cubic Y2O3, substitutional Si impurity at the Y site (SiY), charge 0, spin 1/2, on the Y site with 6 O at a mean 2.28 Å, about C1 symmetry, nucleus: Y with 6 O at 2.22 to 2.75 Å, 3.9 Å from the atom with the most spin / HSE (remark: hardly checked against measurements for such a metal; this charge is never the stable one; the orbital term is left out, and may be large; the isotropic part lacks core polarization) / isotropic hyperfine constant a of yttrium-89 -67.9 MHz / ⁸⁹Y uniaxial hyperfine constant (A∥ − a_iso)/2 -5.18 MHz
baddeleyite (ZrO2), Y–Cl defect pair (YZr–ClO), charge +1, spin 1/2, on the O site with 3 Zr at a mean 2.09 Å, about C1 symmetry, nucleus: Y with 6 O at 2.17 to 2.36 Å and 1 Cl at 2.74 Å, part of the defect, 3.76 Å from the atom with the most spin / PBEsol on HSE06 geometries (remark: this charge is never the stable one; the isotropic part lacks core polarization) / isotropic hyperfine constant a of yttrium-89 0.33 MHz / ⁸⁹Y uniaxial hyperfine constant (A∥ − a_iso)/2 -0.07 MHz
α-Al2O3 (space group R-3c), Y–Cl defect pair (YAl–ClO), charge +2, spin 1/2, about C1 symmetry, nucleus: Y with 9 O at 2.07 to 3.01 Å and 1 Cl at 2.55 Å, part of the defect, 4.1 Å from the atom with the most spin / PBEsol on HSE06 geometries (remark: the isotropic part lacks core polarization) / isotropic hyperfine constant a of yttrium-89 -6.24 MHz / ⁸⁹Y uniaxial hyperfine constant (A∥ − a_iso)/2 -4.17 MHz
α-quartz GeO2 (space group P3121), P on Ge's site next to Y on Ge's site, charge +1, spin 1/2, about C1 symmetry, nucleus: Y with 6 O at 2.04 to 3.00 Å, part of the defect, 2.48 Å from the atom with the most spin / HSE (remark: a lower, rearranged state exists; the isotropic part lacks core polarization) / isotropic hyperfine constant a of yttrium-89 4.90 MHz / ⁸⁹Y uniaxial hyperfine constant (A∥ − a_iso)/2 0.05 MHz